Relaxed structures from a DFT study of interstitial O at the perfect basal screw dislocation in AlN (P63mc)

They can include metastable forms and reference structures, such as a clean host or a free molecule. Learned potentials proposed many of the starting structures, and made any amorphous part.

The defect in the perfect supercell (Al288N288O), relaxed in r2SCAN:
577
Lattice="16.144 -14.9349 0 16.144 14.9349 0 0 0 12.4276" pbc="T T T"
Al 14.347 -12.459 -0.001
N 14.348 -10.559 -0.001
N 19.734 -10.576 0.001
Al 12.556 -9.971 -0.001
Al 17.941 -9.982 -0.001
N 12.557 -8.071 -0.001
N 23.318 -8.073 -0.001
Al 19.731 -7.486 -0.001
N 19.732 -5.585 -0.001
N 25.108 -5.58 -0.001
Al 23.315 -4.993 -0.001
N 23.314 -3.093 -0.001
Al 19.733 -2.506 -0.001
Al 25.107 -2.502 -0.001
N 19.733 -0.605 -0.001
N 25.109 -0.602 -0.001
Al 23.317 -0.013 -0.001
Al 28.693 -0.012 -0.001
N 23.317 1.887 0
Al 3.594 2.447 0.008
Al 19.731 2.473 -0.001
Al 25.11 2.477 -0.001
N 19.729 4.375 -0.001
Al 7.176 4.96 -0.001
N 12.552 6.866 -0.001
N 23.318 6.868 -0.001
Al 12.548 9.945 -0.001
O 4.957 -2.3 1.228
N 6.259 -5.562 1.546
Al 6.656 -2.326 1.525
N 6.451 -0.455 1.549
Al 4.539 -0.131 1.528
N 4.501 1.832 1.55
Al 22.42 7.453 1.55
N 15.242 -13.05 1.553
Al 17.037 -12.46 1.553
N 11.657 -10.558 1.552
N 17.039 -10.561 1.554
Al 15.247 -9.972 1.552
Al 20.632 -9.98 1.55
N 9.865 -8.069 1.553
N 15.247 -8.072 1.552
N 20.628 -8.077 1.551
Al 11.661 -7.482 1.552
Al 17.043 -7.488 1.552
Al 22.421 -7.485 1.552
N 11.664 -5.581 1.552
N 17.043 -5.587 1.552
N 22.42 -5.584 1.552
Al 9.873 -4.989 1.55
Al 15.251 -4.997 1.552
Al 20.628 -4.995 1.552
Al 26.004 -4.992 1.553
N 3.985 -3.327 1.649
N 9.889 -3.083 1.553
N 15.253 -3.096 1.552
N 20.627 -3.095 1.552
N 26.001 -3.091 1.553
Al 11.684 -2.499 1.553
Al 17.046 -2.506 1.552
Al 22.42 -2.504 1.552
Al 27.794 -2.502 1.553
N 0.885 -0.609 1.552
N 11.678 -0.6 1.552
N 17.045 -0.606 1.552
N 22.421 -0.603 1.552
N 27.797 -0.601 1.553
Al 9.888 -0.002 1.551
Al 15.253 -0.017 1.552
Al 20.628 -0.015 1.552
Al 26.005 -0.012 1.553
Al 31.382 -0.017 1.554
N 9.874 1.897 1.552
N 15.248 1.882 1.552
N 20.628 1.886 1.553
N 26.006 1.889 1.552
Al 6.285 2.453 1.55
Al 11.669 2.48 1.552
Al 17.04 2.468 1.552
Al 22.421 2.476 1.552
Al 27.8 2.476 1.552
N 6.28 4.365 1.551
N 11.664 4.379 1.552
N 17.035 4.365 1.553
N 22.42 4.378 1.552
Al 9.873 4.977 1.552
Al 15.244 4.962 1.553
Al 20.626 4.963 1.553
Al 26.009 4.966 1.552
N 9.866 6.873 1.552
N 15.238 6.861 1.553
N 20.62 6.869 1.554
Al 17.031 7.446 1.552
Al 11.658 7.458 1.553
N 17.028 9.346 1.552
N 11.654 9.356 1.553
Al 20.569 9.796 1.557
Al 15.233 9.942 1.553
N 15.218 11.84 1.553
Al 17.014 12.422 1.552
N 17.94 -13.056 3.103
Al 14.347 -12.46 3.105
N 14.348 -10.56 3.105
N 19.735 -10.575 3.101
Al 12.556 -9.97 3.105
Al 17.942 -9.979 3.104
N 12.557 -8.071 3.105
N 17.94 -8.077 3.105
N 23.318 -8.073 3.105
Al 8.968 -7.477 3.104
Al 14.352 -7.484 3.105
Al 19.732 -7.485 3.103
N 8.965 -5.574 3.102
N 14.353 -5.584 3.106
N 19.732 -5.585 3.105
N 25.108 -5.581 3.106
Al 7.17 -4.981 3.098
Al 12.562 -4.994 3.106
Al 17.939 -4.996 3.105
Al 23.316 -4.993 3.105
N 7.22 -3.076 3.113
N 12.567 -3.094 3.109
N 17.94 -3.096 3.105
N 23.315 -3.093 3.106
N 28.685 -3.091 3.108
Al 9.03 -2.494 3.133
Al 14.361 -2.506 3.107
Al 19.733 -2.505 3.105
Al 25.107 -2.502 3.106
N 3.583 -0.638 3.108
N 9.01 -0.595 3.119
N 14.359 -0.606 3.107
N 19.733 -0.605 3.106
N 25.109 -0.602 3.106
N 30.485 -0.603 3.109
Al 1.79 -0.018 3.099
Al 12.568 -0.012 3.108
Al 17.94 -0.017 3.106
Al 23.317 -0.013 3.105
Al 28.693 -0.013 3.107
Al 7.236 0.055 3.14
N 7.2 1.933 3.128
N 12.561 1.887 3.107
N 17.938 1.883 3.107
N 23.317 1.887 3.105
N 28.696 1.888 3.106
Al 3.599 2.452 3.089
Al 8.989 2.5 3.11
Al 14.354 2.474 3.106
Al 19.731 2.474 3.106
Al 25.11 2.478 3.106
N 8.979 4.392 3.106
N 14.35 4.372 3.107
N 19.728 4.376 3.107
N 25.11 4.379 3.105
Al 7.175 4.959 3.104
Al 12.558 4.967 3.107
Al 17.928 4.951 3.107
Al 23.317 4.967 3.106
N 17.917 6.846 3.11
N 12.552 6.866 3.107
N 23.315 6.871 3.103
Al 19.708 7.417 3.124
Al 8.966 7.454 3.106
Al 14.344 7.452 3.108
N 19.688 9.301 3.139
N 14.341 9.352 3.109
Al 12.548 9.945 3.107
Al 17.898 9.923 3.123
Al 14.333 12.431 3.11
Al 3.446 -2.518 3.223
N 17.827 11.819 3.158
N 6.29 -0.593 4.65
N 15.245 -13.047 4.659
Al 17.043 -12.464 4.656
N 11.656 -10.557 4.658
N 17.041 -10.564 4.657
Al 15.248 -9.974 4.658
Al 20.626 -9.974 4.655
N 9.863 -8.066 4.658
N 15.248 -8.073 4.658
N 20.626 -8.074 4.657
Al 11.66 -7.483 4.658
Al 17.043 -7.486 4.657
Al 22.42 -7.485 4.657
N 6.272 -5.573 4.651
N 11.662 -5.583 4.658
N 17.043 -5.586 4.658
N 22.42 -5.584 4.658
Al 9.869 -4.996 4.661
Al 15.251 -4.996 4.659
Al 20.628 -4.995 4.658
Al 26.004 -4.991 4.66
N 4.477 -3.101 4.677
N 9.889 -3.097 4.676
N 15.253 -3.096 4.66
N 20.628 -3.095 4.658
N 26.001 -3.091 4.66
Al 6.274 -2.49 4.651
Al 11.68 -2.503 4.667
Al 17.046 -2.507 4.659
Al 22.42 -2.503 4.658
Al 27.792 -2.501 4.661
N 0.887 -0.602 4.663
N 11.677 -0.604 4.664
N 17.045 -0.606 4.659
N 22.421 -0.603 4.659
N 27.797 -0.601 4.66
Al 4.488 -0.017 4.651
Al 9.891 -0.004 4.672
Al 15.253 -0.017 4.66
Al 20.628 -0.015 4.659
Al 26.004 -0.012 4.659
Al 31.382 -0.011 4.66
N 4.489 1.88 4.656
N 9.878 1.893 4.664
N 15.249 1.883 4.66
N 20.628 1.886 4.659
N 26.006 1.889 4.659
Al 6.279 2.49 4.668
Al 11.669 2.481 4.662
Al 17.041 2.47 4.661
Al 22.422 2.475 4.659
Al 27.8 2.477 4.659
N 6.277 4.384 4.663
N 11.662 4.378 4.661
N 17.037 4.368 4.663
N 22.422 4.375 4.659
Al 9.869 4.973 4.662
Al 15.243 4.96 4.662
Al 20.628 4.957 4.664
Al 26.007 4.967 4.659
N 9.864 6.87 4.661
N 15.236 6.858 4.663
N 20.627 6.854 4.668
Al 17.027 7.442 4.667
Al 11.656 7.457 4.661
Al 22.417 7.456 4.658
N 17.016 9.337 4.678
N 11.653 9.355 4.661
Al 15.227 9.939 4.668
Al 20.613 9.93 4.661
N 15.204 11.839 4.678
Al 16.982 12.433 4.695
N 17.938 -13.051 6.211
Al 14.348 -12.459 6.212
N 14.348 -10.559 6.211
N 19.732 -10.563 6.21
Al 12.555 -9.97 6.212
Al 17.938 -9.975 6.211
N 12.556 -8.071 6.212
N 17.938 -8.074 6.211
N 23.318 -8.067 6.213
Al 8.966 -7.479 6.212
Al 14.352 -7.485 6.211
Al 19.731 -7.484 6.211
N 8.965 -5.579 6.211
N 14.353 -5.585 6.212
N 19.732 -5.584 6.212
N 25.108 -5.579 6.213
Al 7.17 -4.988 6.21
Al 12.56 -4.995 6.213
Al 17.94 -4.996 6.211
Al 23.315 -4.992 6.212
N 7.173 -3.086 6.207
N 12.568 -3.096 6.216
N 17.941 -3.096 6.211
N 23.313 -3.092 6.212
N 28.68 -3.091 6.219
Al 3.58 -2.506 6.236
Al 8.971 -2.5 6.216
Al 14.36 -2.506 6.214
Al 19.733 -2.506 6.212
Al 25.105 -2.502 6.212
N 3.588 -0.607 6.21
N 8.975 -0.6 6.213
N 14.359 -0.606 6.214
N 19.734 -0.605 6.212
N 25.108 -0.601 6.212
N 30.484 -0.6 6.215
Al 1.791 -0.015 6.212
Al 7.179 -0.011 6.216
Al 12.569 -0.013 6.217
Al 17.942 -0.017 6.213
Al 23.316 -0.013 6.213
Al 28.692 -0.01 6.214
N 7.179 1.888 6.215
N 12.562 1.886 6.215
N 17.939 1.882 6.213
N 23.317 1.887 6.213
N 28.696 1.889 6.212
Al 3.588 2.472 6.208
Al 8.972 2.48 6.214
Al 14.355 2.474 6.214
Al 19.732 2.471 6.214
Al 25.11 2.478 6.212
N 8.969 4.379 6.213
N 14.349 4.372 6.215
N 19.73 4.37 6.215
N 25.11 4.379 6.212
Al 7.175 4.97 6.214
Al 12.556 4.966 6.215
Al 17.936 4.959 6.215
Al 23.317 4.967 6.212
N 12.551 6.864 6.215
N 17.933 6.857 6.217
N 23.316 6.868 6.211
Al 19.725 7.449 6.218
Al 8.966 7.457 6.214
Al 14.343 7.452 6.217
N 14.335 9.35 6.221
N 19.723 9.35 6.22
Al 12.545 9.944 6.217
Al 17.925 9.937 6.219
N 17.926 11.84 6.222
Al 14.324 12.435 6.224
N 15.245 -13.047 7.765
Al 17.04 -12.461 7.765
N 11.657 -10.557 7.765
N 17.04 -10.561 7.764
Al 15.247 -9.972 7.765
Al 20.628 -9.972 7.764
N 9.864 -8.068 7.765
N 15.248 -8.073 7.765
N 20.628 -8.072 7.765
Al 11.659 -7.482 7.765
Al 17.042 -7.485 7.765
Al 22.42 -7.479 7.765
N 6.276 -5.578 7.766
N 11.659 -5.582 7.765
N 17.044 -5.585 7.765
N 22.42 -5.58 7.766
Al 9.865 -4.991 7.765
Al 15.252 -4.997 7.765
Al 20.627 -4.994 7.766
Al 26.002 -4.99 7.767
N 4.483 -3.095 7.78
N 9.869 -3.092 7.764
N 15.257 -3.097 7.764
N 20.627 -3.094 7.766
N 25.997 -3.09 7.767
Al 6.277 -2.503 7.77
Al 11.666 -2.505 7.765
Al 17.048 -2.507 7.765
Al 22.42 -2.504 7.766
Al 27.787 -2.499 7.768
N 0.891 -0.603 7.765
N 6.279 -0.603 7.766
N 11.666 -0.604 7.766
N 17.047 -0.607 7.766
N 22.421 -0.604 7.766
N 27.794 -0.6 7.766
Al 4.483 -0.014 7.765
Al 9.872 -0.011 7.766
Al 15.256 -0.016 7.765
Al 20.629 -0.016 7.766
Al 26.003 -0.011 7.766
Al 31.385 -0.012 7.766
N 4.485 1.885 7.764
N 9.871 1.888 7.765
N 15.252 1.883 7.766
N 20.629 1.883 7.766
N 26.005 1.889 7.765
Al 6.279 2.477 7.766
Al 11.664 2.478 7.766
Al 17.043 2.472 7.766
Al 22.421 2.476 7.766
Al 27.799 2.478 7.765
N 6.279 4.376 7.766
N 11.659 4.376 7.766
N 17.04 4.371 7.767
N 22.421 4.376 7.766
Al 9.866 4.968 7.766
Al 15.247 4.963 7.767
Al 20.627 4.963 7.767
Al 26.008 4.966 7.765
N 9.862 6.866 7.766
N 15.243 6.861 7.768
N 20.627 6.862 7.768
Al 11.654 7.455 7.767
Al 17.035 7.451 7.769
Al 22.419 7.456 7.766
N 11.649 9.354 7.768
N 17.031 9.35 7.771
Al 15.237 9.942 7.769
Al 20.623 9.94 7.771
N 15.234 11.843 7.769
Al 17.03 12.432 7.773
N 17.937 -13.048 9.318
Al 14.346 -12.458 9.318
N 14.348 -10.558 9.318
N 19.73 -10.559 9.317
Al 12.555 -9.971 9.318
Al 17.937 -9.972 9.318
N 12.556 -8.071 9.318
N 17.937 -8.072 9.318
N 23.318 -8.066 9.318
Al 8.967 -7.48 9.319
Al 14.352 -7.485 9.318
Al 19.731 -7.485 9.319
N 8.967 -5.579 9.319
N 14.355 -5.585 9.318
N 19.732 -5.585 9.319
N 25.108 -5.579 9.32
Al 7.172 -4.986 9.322
Al 12.563 -4.996 9.316
Al 17.939 -4.997 9.319
Al 23.314 -4.993 9.32
N 7.174 -3.086 9.327
N 12.574 -3.096 9.309
N 17.941 -3.096 9.319
N 23.313 -3.092 9.32
N 28.683 -3.091 9.317
Al 3.582 -2.508 9.333
Al 8.974 -2.501 9.316
Al 14.363 -2.506 9.315
Al 19.733 -2.506 9.32
Al 25.105 -2.502 9.321
N 3.586 -0.607 9.316
N 8.975 -0.6 9.319
N 14.361 -0.606 9.317
N 19.734 -0.606 9.32
N 25.108 -0.601 9.32
N 30.481 -0.6 9.315
Al 1.79 -0.014 9.32
Al 7.177 -0.013 9.319
Al 12.571 -0.012 9.313
Al 17.941 -0.018 9.319
Al 23.316 -0.014 9.32
Al 28.69 -0.01 9.318
N 7.18 1.887 9.315
N 12.564 1.887 9.316
N 17.939 1.881 9.319
N 23.317 1.887 9.319
N 28.695 1.89 9.318
Al 3.587 2.477 9.318
Al 8.972 2.48 9.317
Al 14.355 2.475 9.318
Al 19.731 2.471 9.319
Al 25.11 2.477 9.319
N 8.969 4.379 9.319
N 14.35 4.373 9.319
N 19.73 4.369 9.318
N 25.111 4.378 9.319
Al 7.175 4.971 9.317
Al 12.557 4.967 9.318
Al 17.936 4.96 9.32
Al 23.317 4.966 9.319
N 12.552 6.865 9.319
N 17.934 6.859 9.321
N 23.317 6.867 9.32
Al 19.727 7.45 9.32
Al 8.966 7.458 9.319
Al 14.344 7.453 9.32
N 19.725 9.349 9.321
N 14.338 9.351 9.319
Al 12.546 9.944 9.319
Al 17.928 9.94 9.323
N 17.928 11.842 9.321
Al 14.329 12.435 9.316
N 9.909 -3.098 10.844
N 15.24 -13.044 10.871
Al 17.036 -12.457 10.87
N 11.658 -10.558 10.873
N 17.039 -10.558 10.87
Al 15.246 -9.972 10.872
Al 20.625 -9.975 10.875
N 9.866 -8.069 10.871
N 15.247 -8.072 10.872
N 20.626 -8.074 10.873
Al 11.662 -7.484 10.872
Al 17.042 -7.487 10.873
Al 22.42 -7.485 10.874
N 6.276 -5.576 10.878
N 11.667 -5.585 10.871
N 17.043 -5.586 10.873
N 22.42 -5.584 10.874
Al 9.876 -4.997 10.867
Al 15.251 -4.997 10.872
Al 20.627 -4.996 10.873
Al 26.004 -4.991 10.873
N 4.476 -3.103 10.898
N 15.254 -3.096 10.871
N 20.627 -3.095 10.873
N 26.001 -3.091 10.873
Al 6.279 -2.495 10.895
Al 11.691 -2.502 10.859
Al 17.046 -2.507 10.872
Al 22.419 -2.504 10.874
Al 27.793 -2.501 10.873
N 0.873 -0.596 10.862
N 6.284 -0.593 10.885
N 11.682 -0.603 10.866
N 17.046 -0.607 10.873
N 22.421 -0.603 10.873
N 27.796 -0.6 10.873
Al 4.477 -0.006 10.871
Al 9.895 -0.002 10.857
Al 15.254 -0.017 10.872
Al 20.628 -0.015 10.873
Al 26.004 -0.012 10.873
Al 31.375 -0.009 10.868
N 4.491 1.892 10.867
N 9.88 1.895 10.866
N 15.249 1.882 10.872
N 20.628 1.885 10.873
N 26.006 1.889 10.873
Al 6.28 2.493 10.861
Al 11.67 2.482 10.869
Al 17.042 2.47 10.872
Al 22.422 2.474 10.873
Al 27.8 2.477 10.873
N 6.278 4.387 10.867
N 11.663 4.379 10.872
N 17.038 4.367 10.871
N 22.423 4.373 10.873
Al 9.87 4.973 10.869
Al 15.245 4.962 10.872
Al 20.629 4.955 10.869
Al 26.009 4.965 10.872
N 9.864 6.87 10.871
N 15.239 6.86 10.873
N 20.63 6.851 10.866
Al 17.031 7.448 10.872
Al 11.657 7.457 10.873
Al 22.419 7.456 10.873
N 17.024 9.345 10.868
N 11.653 9.355 10.874
Al 15.233 9.943 10.871
Al 20.617 9.933 10.881
N 15.214 11.841 10.863
Al 17 12.439 10.856
N 17.925 -13.038 12.426
N 17.939 -8.078 12.426
Al 8.972 -7.481 12.426
Al 14.352 -7.484 12.426
N 8.977 -5.583 12.426
N 14.354 -5.584 12.426
Al 7.187 -4.983 12.423
Al 12.562 -4.994 12.425
Al 17.939 -4.997 12.426
N 7.285 -3.089 12.391
N 12.568 -3.093 12.423
N 17.94 -3.096 12.426
N 28.686 -3.09 12.426
Al 3.51 -2.481 12.405
Al 9.057 -2.493 12.387
Al 14.362 -2.506 12.425
N 3.534 -0.572 12.391
N 9.017 -0.593 12.409
N 14.36 -0.606 12.425
N 30.484 -0.601 12.425
Al 1.766 0.001 12.419
Al 12.569 -0.011 12.423
Al 17.941 -0.017 12.426
Al 7.24 0.057 12.387
N 7.202 1.935 12.401
N 12.562 1.888 12.425
N 17.939 1.883 12.426
N 28.696 1.888 12.426
Al 8.991 2.501 12.42
Al 14.355 2.474 12.426
N 8.98 4.392 12.426
N 14.35 4.373 12.426
N 25.111 4.378 12.426
Al 12.558 4.967 12.426
Al 17.929 4.951 12.426
Al 23.318 4.966 12.426
N 17.92 6.845 12.426
Al 19.712 7.417 12.41
Al 8.966 7.454 12.426
Al 14.345 7.453 12.426
N 19.7 9.297 12.401
N 14.341 9.352 12.426
Al 17.918 9.943 12.419
N 17.862 11.841 12.393
Al 14.334 12.433 12.425
